Calculated properties

Within r2SCAN meta-GGA, CaMgS2 (Cmcm) (remark: elastically unstable) is found to have an elastic tensor component C11 of 91.4 GPa, an elastic tensor component C12 of 43.6 GPa, an elastic tensor component C13 of 24.2 GPa, an elastic tensor component C22 of 120 GPa, an elastic tensor component C23 of 31.3 GPa and an elastic tensor component C33 of 123 GPa.
LaPdGe (P6̄m2, #187) was studied in r2SCAN meta-GGA, where its lanthanum electric field gradient (V_zz) equals -3.02 ×10²¹ V/m², its EFG asymmetry (La) equals 0.00, its unsigned quadrupole coupling constant (QCC) of La equals 15.0 MHz, its highest La NQR frequency equals 3.22 MHz, its palladium electric field gradient (V_zz) equals 19.8 ×10²¹ V/m² and its EFG asymmetry (Pd) equals 0.00.
Within r2SCAN meta-GGA, MoFe₃ (P4/mmm, #123) is found to have a Mo local moment of -0.41 Bohr magnetons.
Within r2SCAN meta-GGA, Sr₂RuTaO₆ (Fm3̄m, #225) is found to have a modulus of elasticity in shear of 78.9 GPa, a modulus of elasticity in tension of 208 GPa, a ν of 0.32, a D_calc of 7.27 g/cm3, a K of 192 GPa and a universal anisotropy factor A_U of 0.30.